Simulation summary

Task: estimate the r²SCAN+rVV10 and r²SCAN result for Ga$_2$Te$_2$Se (space group Cc).
Answer: electron-polaron mass m$_{pol}$ 0.18 m_0

Task: estimate the r2SCAN result for In$_6$Bi (space group R$\bar{3}$).
Answer: ΔE$_{hull}$ 52 meV per atom

Task: estimate the r²SCAN shifted to the HSE06 gap result for AcGeIrO$_6$ (space group P$\bar{3}$1c).
Answer: linear absorption coefficient (direct transitions, 589 nm) 11 per μm

Q: What does r2SCAN give for V$_5$CrFe$_2$ (space group I4/mmm)?
A: The spin wave stiffness D is 4340 meV Å² and the exchange stiffness is 22 pJ/m.

Q: What does r²SCAN+rVV10 with HSE06 band edges give for AuSn(10$\bar{1}$1) (P6$_3$/mmc) on an indium antimonide (100) (F$\bar{4}$3m) substrate (remark: this method failed a lab check: a barrier's change between two metals on one substrate)?
A: The φ$_{Bp}$ is 0.15 eV.

Q: What does r2SCAN give for 193Ir Mössbauer spectroscopy of Sc$_4$IrPt$_5$ (space group C2/m)?
A: The iridium quadrupole splitting Δ is -4.12 mm/s, the electric field gradient V$_{zz}$ at Ir is -26.6 ×10²¹ V/m² and the electric field gradient asymmetry η at the iridium nucleus is 0.14.

Q: What does r2SCAN give for Yb$_2$RhIrO$_6$ (space group C2/m)?
A: The electric field gradient V$_{zz}$ at Ir is -16.4 ×10²¹ V/m², the electric field gradient asymmetry η at the iridium nucleus is 0.04, the magnitude of e²qQ/h at the Ir site is 323 MHz and the highest nuclear quadrupole resonance frequency of iridium is 162 MHz.

Q: What does r2SCAN give for 197Au Mössbauer spectroscopy of Ta$_2$CuAu (space group P4mm)?
A: The gold quadrupole splitting Δ is -0.74 mm/s, the electric field gradient V$_{zz}$ at Au is -6.98 ×10²¹ V/m² and the electric field gradient asymmetry η at the gold nucleus is 0.00.

Q: What does r2SCAN give for HfCoRhPt (space group Pmmm)?
A: The electric field gradient V$_{zz}$ at Hf is -3.09 ×10²¹ V/m², the electric field gradient asymmetry η at the hafnium nucleus is 0.91, the magnitude of e²qQ/h at the Hf site is 252 MHz and the highest nuclear quadrupole resonance frequency of hafnium is 49.2 MHz.

Task: estimate the r²SCAN + spin-orbit coupling result for Co$_2$N (dicobalt nitride) (space group Pnnm).
Answer: orbital magnetic moment of cobalt with spins along the a axis 0.037 μ_B

Task: estimate the r2SCAN result for a Nb–O defect pair (Nb$_{\mathrm{Hf}}$–O$_{\mathrm{i}}$) in baddeleyite-type hafnium dioxide (remark: the host may rearrange around Nb_Hf–O_i(-3)).
Answer: (2−/3−) triple acceptor level above the valence band 4.03 eV

Task: estimate the r2SCAN result for TeSe$_3$O$_9$ (space group Cc).
Answer: electron-polaron mass m$_{pol}$ 12 m_0

Task: estimate the r2SCAN result for melt-quenched amorphous Fe$_{0.74}$Al$_{0.06}$B$_{0.2}$ (remark: a learned potential made the glass).
Answer: Young's modulus E 173.853 GPa

Q: What does r2SCAN give for a dilute C solute on Si's site in W5Si3 (space group I4/mcm) (remark: with a chemical potential of -0.47 eV for the replaced atom)?
A: The heat of solution with respect to the pure elemental solute is 2.30 eV.

Task: estimate the r2SCAN result for Li$_4$OsH$_6$ (space group R$\bar{3}$c) (at 300 K).
Answer: phonon thermal conductivity parallel to c 4.9 W/(m K)

Q: What does r²SCAN+U give for Cs$_2$UMo$_3$O$_{12}$ (space group P2/c)?
A: The uranium site moment is 0.14 μ_B.